Calculated properties

A two-dimensional (2D) nanosheet of MoS2 (on the lattice of MoSe2) was studied in PBE0@PBE, where its electron affinity χ equals 4.17 eV.
PbCdS2O6 (Pm) (+1% uniaxial strain along [001]) was studied in PBEsol, where its unit cell dimension a equals 4.359 Å, its lattice parameter b equals 5.229 Å, its c-axis lattice parameter equals 6.272 Å, its density equals 5.893 g/cc, its mean nearest-neighbour distance equals 1.733 Å and its minimum distance from Cd to its nearest neighbors equals 2.381 Å.
Within HSE06@PBE, trigonal CdZn5S3Se3 (P3m1, #156) (+0.75% shear strain between [1-100] and [11-20]) is found to have a calculated lowest direct bandgap of 2.086 eV.
rhombohedral NiAl6 (R-3m, #166) (-1.2% biaxial strain in the (0001) plane) was studied in PBEsol, where its ε_⊥ (normal to the (0001) plane) equals 0.759 %.
Within r²SCAN, tetragonal Pb2ZrTiO6 (P4/mmm, #123) (remark: doubtful) is found to have a CBM effective mass of 0.84 m₀.
Within GFN1-xTB (tight binding), trigonal InGaAlP3 (P3m1, #156) is found to have a wavenumber of the lowest-lying optical phonon at the Brillouin zone centre (negative if imaginary) of 50.03 1/cm.
tetragonal Tb2Ni2In (P4/mbm, #127) was studied in PBE, where its formation energy from the elements equals -0.51 eV/atom.
MnP-type PtSi (-3.6% biaxial strain in the (001) plane, other dimensions held) was studied in r²SCAN, where its calculated bandgap energy equals 0.00 eV. Experiment gives unstrained PtSi (B31, Pnma) a band gap of 0 eV (a metal, no gap).
Within LDA, trigonal ordered Ge0.25Si0.75C (P3m1, #156) (-0.5% biaxial strain in the (0001) plane) is found to have an energy difference ΔE with respect to the unstrained lattice of 1.021 meV atom⁻¹ and an avg. in-plane stress (+ = tension) of -3.019 GPa.
rhombohedral ordered Sc0.6In0.4N (R-3m, #166) (-1.6% biaxial strain in the (0001) plane) was studied in CHGNet 0.3.0 (machine-learned potential), where its energy difference ΔE with respect to the unstrained lattice equals 4.897 meV atom⁻¹ and its avg. in-plane stress (+ = tension) equals -4.149 GPa.
Within PBE, trigonal ordered In0.5Sc0.5N (P3m1, #156) is found to have a calculated lowest direct bandgap of 1.375 eV.
Within PBE, tetragonal Ge3C (P-4m2, #115) is found to have a c33 of 168.8 GPa, a c44 of 79.03 GPa, a Hill-averaged Poisson ratio of 0.223, a Vickers hardness H_V from an empirical formula of 9.450 GPa, a v_L (polycrystal) of 5.689 km/s and a transverse elastic wave velocity in the polycrystal of 3.397 km/s.
hexagonal TiSiC2 (P63mc, #186) was studied in HSE06, where its calculated bandgap energy equals 1.71 eV.
Sr2TiHfO6 (P4/mmm) was studied in PBEsol, where its formation energy from the elements equals -3.36 eV/atom.
Within PBEsol, orthorhombic PdCoGe2 (Pmm2, #25) is found to have a DOS at the Fermi level of 0.633 states/eV per atom, an average electron speed at the Fermi level of 2.971 10⁵ m/s, a spin polarization near the Fermi level of -51.84 % and a largest local magnetic moment (spin contribution) of 0.272 Bohr magnetons.
Within LDA, 1T-SnSe2 (P-3m1) (remark: without LO-TO splitting) is found to have a highest optical phonon frequency at Γ of 241 1/cm.